Compound	Space group	Case	experiment	Functional	Computed bandgap energy [eV]
zinc-blende CdTe	F-43m	+2.4% biaxial strain in the (001) plane, other dimensions held	unstrained CdTe (F-43m): band gap 1.44 eV (298 K)	PBE0	1.90
wurtzite cadmium sulphide	P6_3mc	-	band gap 2.5 eV (wurtzite)	WC	1.27